Calculated properties

Compound & Symmetry & Functional & Average distance between Al and its 6 nearest neighbours [Å] \\
\hline
AlNbO4 & P2/c & r²SCAN & 1.913 \\